RPBE on r2SCAN geometries gives Ca migration by the vacancy mechanism in Mo (space group Im-3m) (on Mo's site, paired with a vacancy of Mo) (remark: the same calculation in r2SCAN missed its lab check on differences between solutes) a diffusion activation energy at the equilibrium vacancy concentration of 3.70 eV and an activation energy for diffusion with a frozen-in vacancy concentration of 0.91 eV.
r2SCAN ΔSCF on r2SCAN+rVV10 geometries predicts that a surface Al atom (bonded to 3 N and F; 1.8 Å below the adsorbate-free surface's top heavy atom) beside intact adsorbed ZrCl4 on AlN(0001) with 3/4 ML of F (1 ML = one per top-layer Al atom) (adsorbed at an areal density of 1.00/nm²) (remark: its lab check passed, but had no case like this; the slab has an unscreened polarization field; a bond of the surface opens) has a final-state (screening) contribution to the Al 2p3/2 binding energy shift from the substrate line of 0.27 eV.
PBEsol on HSE06 geometries gives the Cu-Al pair (Cu_i–Al_Hf) in monoclinic hafnium(IV) oxide (charge -1, spin 1/2, about C1 symmetry, nucleus: Hf with 7 O at 2.04 to 2.27 Å, 4.53 Å from the atom with the most spin) (remark: hardly checked against measurements for such a metal; this charge is never the stable one; the orbital term is left out, and may be large; the isotropic part lacks core polarization) an A_iso(¹⁷⁷Hf) of 39.9 MHz and an axial part (A∥ − A_iso)/2 of the ¹⁷⁷Hf hyperfine tensor of 1.10 MHz.
LC-ωPBE-D3(BJ)/SMD//B3LYP-D4 predicts that Si–Si bond cleavage by water in the Si cluster model Si(SiH3)(OH)2-SiH3 in the aqueous phase (alternative direct route with no adduct rather than the lowest route found, in neat water with 2 additional explicit waters) (remark: this method missed its lab check) has a Δ‡G at 25 °C (greatest increase from the reactants or any preceding local minimum) of 115.4 kJ/mol.
HSE predicts that a Zn-for-Al substitution in rhombohedral lanthanum aluminium oxide (space group #167) (most stable geometry for each charge state) (remark: not checked against measurements) has a donor level (+1/0) above Ev of 0.38 eV.
HSE gives free-standing 2H-MoTe2 ML with W at one Mo site and an H atom adsorbed beside it (remark: the same atoms are lower as another defect; such sites, shapes and spins missed their lab check) a spin magnetic moment per supercell, charge state 0 of 1 Bohr magnetons, a W–Te bond length to the nearest neighbor (q = 0) of 2.71 Å, a Bader partial charge on the W atom, cell charge 0 of 0.73 e, a H–Mo bond length to the nearest neighbor (q = 0) of 1.72 Å, a perpendicular height of the H atom above the sheet's outermost atomic plane for q = 0 of 0.03 Å and a Bader partial charge on the H atom, cell charge 0 of -0.22 e.
B2GP-PLYP-D3(BJ)//ωB97X-D3(BJ) gives gaseous SeMe(OtBu) (name: (tert-butoxo)(methyl)selenium) (remark: not checked against measurements) a vertical IE of 8.16 eV, an ionization energy (adiabatic) of 7.62 eV, an electron affinity E(optimized neutral) − E(optimized anion) of 0.37 eV and a VDE (anion) of 2.25 eV.
RPBE//rev-vdW-DF2 predicts that the elementary step BH2N(C(CH3)(NCH3))(CH3)* → BH2* + Me-amd* on the (0001) surface of cobalt (Me-amd: N,N'-dimethylacetamidinate) (remark: not checked against measurements; a lower, chelated state may have been missed) has a reaction energy at infinite separation of the adsorbed species of 0.68 eV.
r2SCAN ΔSCF on r2SCAN+rVV10 geometries gives an F atom (in FS; bonded to S) of reacted SF4 (split into FS (on Si) and 3 × F (on Si)) on adsorbate-free Si(100) with buckled Si-Si dimers in a p(2×2) arrangement (adsorbed at an areal density of 0.85/nm²) (remark: not checked against measurements; other products may be lower; less sure, as electrons probably drifted into a level that the hole pulls down) a F 1s binding energy shift with respect to the mean F bonded to S in the free SF4 molecule (4 atoms) of -3.98 eV and a screening contribution to the F 1s CLS with respect to F bonded to S in SF4(g), averaged over 4 such reference atoms of -2.83 eV.
PBE0-D3(BJ) on r2SCAN+rVV10 geometries predicts that the reaction B-N + HBr → B-Br + H-N of one molecule with one B-N bond in amorphous SiBCN with 8% H (modelled as Si28B24N54C8H10) (at one 1.44 Å bond picked as typical, with the attacked B bonded to 2 N and 1 C, and the leaving N to 2 B and 1 Si at angles of 98° and 129° to the bond) (remark: barely checked against measurements; the glass is a bond-switching model; this glass's gap and easiest reactions may be those of defects; probably about 0.2 eV too low, to judge by coupled cluster on molecules; the attacked bond doesn't fully break) has a transition-state energy relative to the gas-phase molecule and pristine glass of 2.06 eV and an energy barrier relative to the most stable pre-reaction complex at the bond of 0.25 eV.
r2SCAN+rVV10 predicts that vacancy-compensated Eu-doped Hf0.5Zr0.5O2 in the antipolar Pbca structure, 6.25% Eu on cation sites, 1.56% V_O on O sites (relaxed lattice parameters and positions (zero stress), one Hf15Zr15Eu2O63 SQS, no configurational averaging) has a mean Bader charge on Eu atoms of 2.20 e, a mean Bader charge on Hf atoms of 2.73 e, a mean Bader charge on Zr atoms of 2.69 e and a mean Bader charge on O atoms of -1.36 e.
rev-vdW-DF2 gives an ordered monolayer of the carboxylic acid C19H38O2 (R-COOH → RCOO* + H*, R = octadecyl, H* on a surface anion) on rutile TiO2, clean (110) surface (coverage 5.23 molecules nm⁻², 2 per surface cell) (remark: this kind of calculation missed its lab check; sensitive to the slab's thickness; such changes were mostly too negative; not every molecule is bonded to the surface; protons moved, so the layer isn't quite the equation's product) a change in work function after coating, taken as the vacuum-level step with band bending neglected of -2.10 eV.
r2SCAN+rVV10 gives dicobalt hexacarbonyl tert-butylacetylene adsorbed on GaN(0001), with NH2 on three in four of the top Ga atoms and NH3 on the rest (coverage 0.95 per nm², intact) (remark: the slab has an unscreened polarization field) a minimum nonbonded H(ads)···N(surf) distance of 2.06 Å, a maximum change in Co–Co bond length upon adsorption of 0.016 Å and a largest change in Co–C bond distance upon adsorption of 0.013 Å.
ωB97M-V/SMD//B3LYP-D4 predicts that Si–O scission (cluster: Si(OSiH3)(CH3)2-OSiH3, model for: low-k SiCOH, etchant: aq. H3PO4 with H3O⁺) (explicit solvation by 3 extra waters, 1 molar etchant in preassociated form, associative channel) (remark: this method missed its lab check) has a contribution of the gas-phase electronic energy to Δ‡G at T = 25 °C of 16.6 kJ/mol, a continuum solvation contribution to the Gibbs energy of activation at 25 °C of -1.6 kJ/mol, a ZPE correction to the activation free energy at 25 °C of 6.6 kJ/mol, a thermal enthalpy component of the free energy barrier at 25 °C of 0.4 kJ/mol and an entropy correction (-TΔS) to the Gibbs activation energy at 25 °C of 58.9 kJ/mol.
HSE06 on r2SCAN geometries gives an O atom (bonded to 1 Ga and 2 Zn; 3.32 Å from the defect) at an O vacancy (charge +2; the missing O was bonded to 1 Ga and 3 Zn; nearest metals Ga at 2.1 Å, Zn at 2.2 Å, Zn at 2.3 Å, Zn at 2.4 Å and Zn at 3.7 Å) in amorphous Ga-Zn-O with Ga:Zn = 1:1 (remark: such values missed their lab check; a learned potential made the glass) a ¹⁷O quadrupolar coupling constant C_Q of 3.28 MHz.
RPBE on r2SCAN geometries gives rhodium impurity atoms dissolved in cubic AlOs (space group #221) (chemical potentials bounded by the elemental phases or spontaneous vacancy formation, competing compounds not considered) (remark: the same calculation in r2SCAN missed its lab check) an activation energy for Os-vacancy-mediated diffusion at equilibrium under Os-rich conditions, referenced to the most stable site of 3.97 eV and an equilibrium activation energy for diffusion by the Os vacancy mechanism, relative to its most stable site (Al-rich limit) of 3.24 eV.
r2SCAN+rVV10 predicts that a surface Ir atom (bonded to H and 9 Ir, and to Si of the adsorbate; 0.2 Å above the adsorbate-free surface's top heavy atom) beside reacted SiH2(NHtBu)2 (split into C8H20N2Si (on Ir) and 2 × H (on Ir)) on adsorbate-free Ir(111) (adsorbed at an areal density of 0.63/nm²) (remark: other products may be lower) has a bond length d(Ir-H) of 1.70 Å, a d_min(Ir–Ir) of 2.71 Å, a max. Ir-Ir bond distance of 2.79 Å and an Ir–Si bond length to the adsorbate of 2.32 Å.
HSE gives the P21/c monoclinic phase of ZrO2 with La dopants on 12.5% of cation sites and W co-dopants on 6.25% (relaxed lattice parameters and positions (zero stress), one Zr26La4W2O64 SQS, no configurational averaging) (remark: not checked against measurements; the monoclinic phase is strongly distorted) an ε∞ (mean) of 4.49.
harmonic transition-state theory on rev-vdW-DF2 predicts that the reaction Ni(EtCp)2* → Ni(cyclo[C(CHCH3)CHCHCHCH])(EtCp)* + H* on Ni/Si-terminated NiSi(111) precovered with 2.6 N(CH3)2 per nm² (surface cell area 1.54 nm²) (remark: this method missed its lab check on clean surfaces' barriers; any barrier to entering the layer is left out; may be too fast, as any rise to the separated fragments isn't counted) has a log10 of the reactive sticking coefficient at 300 °C, neglecting site blocking by the layer of -2.1.
ωB97M-V//ωB97X-D3(BJ) predicts that gaseous Mo(MeCp)2 (name: bis(methylcyclopentadienyl)molybdenum) has an electron affinity E(optimized neutral) − E(optimized anion) of 0.38 eV.
rev-vdW-DF2 on r2SCAN+rVV10 geometries predicts that the reaction Hf-O + HF → Hf-F + H-O of one molecule with one Hf-O bond in amorphous La2Hf2O7 network (search over bonds of this kind, lowest result) (remark: the same calculation in r2SCAN+rVV10 missed its lab check on reaction energies; a learned potential made the glass; the search is unsure in glasses with a metal; may be too high, as the bonds picked for it gave no value; the attacked bond doesn't fully break) has an energy of reaction from the separated gas molecule and glass, negative when energetically favored of -1.29 eV.
r²SCAN predicts that a near-interfacial Si DB (three back bonds to C) with added Cl in a stack of Al2O3 on (0001)-face 4H-SiC (at a depth of 0.9 Å in 4H-SiC, measured from interface 1 between its Si face (0001) and Al2O3) (remark: one site in one model; the site was built around H, so may be tight; a lower structure may be missing; not checked against measurements) has a passivation energy (negative if exothermic) relative to molecular Cl2, for EF at the 4H-SiC mid-gap of -1.48 eV and a passivation energy ΔE_pass with HCl as precursor and 1/2 H2 as by-product (negative = exothermic), EF at midgap of 4H-SiC of -0.51 eV.
PW6B95-D3(BJ)//ωB97X-D3(BJ) predicts that an intermediate in the homogeneous gas-phase conversion of W(NH2)3Cl3 and NH3 into W(NH2)4Cl2 and HCl via protolysis (total spin 0, its only reacting bonds being the reactant-side H-N and the product-side W-N) (remark: not checked against measurements) has a ΔH_298 with respect to the isolated reactants of -23.5 kJ/mol.
r2SCAN+rVV10 predicts that the etch step (*O)2SiF2 + Cl(g) → (*O)SiClF2 + *O• (Cl• breaking the Si-O back bond, from the Si side) on amorphous SiO2 with 4.1 F per nm² (at a site where one Si atom starts bonded to F at 1.56, F at 1.58, O at 1.60, O at 1.61 Å, 1.45 nm² cell) (remark: one patch of a glass that a learned potential made; one site of one small amorphous model; the surface is metastable, as it has a lower form) has an interatomic Si-Cl distance in the activated complex (bond made by the reaction) of 2.06 Å, a r(Si-O) at the TS, bond broken of 2.14 Å and a lower bound on the imaginary frequency of the transition state of 187 cm⁻¹.
HSE gives Pb on Ga's site in β-Ga2O3 (space group C2/m) (charge 0, spin 1/2, on the Ga site with 6 O at a mean 2.00 Å, about Cs symmetry, nucleus: O with 3 Ga at 1.87 to 2.07 Å and 1 Pb at 2.28 Å, 2.28 Å from the atom with the most spin) (remark: this charge is never the stable one) a ¹⁷O principal hyperfine coupling constant (smallest in magnitude) of -42.5 MHz, an intermediate-magnitude principal value of the ¹⁷O hyperfine tensor of -42.5 MHz, a ¹⁷O HFC principal value Aii (greatest in magnitude) of -85.2 MHz and a core-polarisation term of the isotropic ¹⁷O HFCC of 11.4 MHz.
r²SCAN gives an O atom (bonded to 1 Ga and 2 Zn; 3.33 Å from the defect) at an O vacancy (charge +2; the missing O was bonded to 3 Zn; nearest metals Zn at 2.1 Å, Zn at 2.7 Å, Zn at 2.7 Å, Ga at 3.2 Å and Zn at 3.3 Å) in amorphous Ga-Zn oxide (Ga:Zn = 1:2) (remark: not checked against measurements; a learned potential made the glass; includes a lasting rearrangement of the glass; without the cell's charged background, about 0.2 eV higher per unit of positive charge; with the core hole its sign may differ) an O 1s XPS binding energy shift (initial-state approximation) referenced to the mean of all O sites in the defect-free film of -0.18 eV and a change in the atom's initial-state O 1s binding energy on introducing the defect of 0.13 eV.
PBEsol ΔSCF on HSE06 geometries gives a Ga atom (bonded to 3 N at 1.98 to 2.06 Å and 1 Ga at 2.61 Å; 1.8 Å from the defect's centre; 6.1 Å into the GaN from the interface at the Ga face (0001) of GaN) at an N vacancy (charge -1; 6.0 Å into the GaN from the interface at the N face (000-1) of GaN) in a stack of polar-oriented GaN with Si3N4 overlayers (remark: atoms' shifts narrowly missed their lab check; one small model of the interface) a ΔEB(Ga 2p) relative to the same atom in the defect-free system of -0.86 eV, an initial-state contribution to the Ga 2p core-level shift relative to the same atom without the defect of -0.33 eV and a final-state (screening) contribution to the Ga 2p binding energy shift relative to the same atom in the defect-free structure of -0.53 eV.
r2SCAN on r2SCAN+rVV10 geometries gives an N atom (bonded to 2 H and C, and to Ru of the surface) of intact adsorbed EtNH2 on bare RuAl(110) surface (adsorbed at an areal density of 1.00/nm²) a ground-state q_Bader(N) of -1.15 e, a Bader charge on N in the core-hole state, including the charge of the hole of -1.25 e and a Bader electrons gained by the adsorbate upon core-hole creation (overestimates the charge transfer) of 0.44.
harmonic transition-state theory on rev-vdW-DF2 gives SiI3CH3* dissociation to SiI2CH3* and I* on C54-phase TiSi2(131) with mixed Si/Ti termination (indexed with a < b < c) (remark: this method missed its lab check on barriers; an adsorbate has partly split; it probably has a faster way to split; further bonds break past the saddle) a base-10 logarithm of the forward reaction rate constant in s⁻¹ at 200 °C of 12.2, a base-10 logarithm of the forward reaction rate constant in s⁻¹ at 300 °C of 12.3 and a base-10 logarithm of the forward reaction rate constant in s⁻¹ at 400 °C of 12.3.
PBE0-D3(BJ)/SMD//B3LYP-D4 predicts that Si nitride Si-N bond cleavage by H2PO4⁻ (Si(NH2)2(OH)-N(SiH3)2 cluster, aqueous phase) (3 additional explicit H₂O, etchant at 1 mol L⁻¹, associative reaction path) (remark: this method missed its lab check; ωB97M-V's Si-N barriers are far below those from measured etch rates) has a Δ‡G at 25 °C (greatest increase from the reactants or any preceding local minimum) of 37.0 kJ/mol and a log10 of the pseudo-first-order Eyring rate constant per bond in s⁻¹ at 25 °C and 1 mol/L etchant of 6.3.
r²SCAN gives W interface diffusion at the Rh(111) ∥ TaN(0001) CSL interface (WC-type TaN, Ta termination) (periodic interface cell with 16:13 surface cells, 13.9° between the lattices, TaN strain 1.5% × 1.5%) (remark: this method missed its lab check; an idealized interface; metastable, as the host can rebuild around the defect) a ΔE(W_Rh–V_Rh) vs. the lowest-energy W configuration there of 1.35 eV.
LC-ωPBE-D3(BJ)/SMD//B3LYP-D4 predicts that the aqueous cleavage of the Mo-O bond of MoO2(OH)-OMoO2OH (a cluster model of MoO3) by F⁻ (4 further explicit waters, etchant at 1 mol/L, a path on which the metal first binds the new group) (remark: this method missed its lab check; the change with temperature is unreliable; the metal has fewer neighbors than in many solids, so may react far more easily than its film; the metal may hold too few waters; ωB97M-V's barriers on metals are below measured ones; forms with a further bridge, which can be much lower, were left out) has a log10 of the pseudo-first-order Eyring rate constant per bond in s⁻¹ at 80 °C and 1 mol/L etchant of 6.9.